DFT results

At the r2SCAN level, Cu2InGaTe4 (No. 82) shows an a-axis length of 6.130 Å and a unit cell dimension c of 12.27 Å.
At the PBEsol level, Ba2WTeO8 (No. 82) (remark: doubtful: it includes the strain energy of another functional's geometry) shows a formation energy from the elements of -2.2 eV atom⁻¹.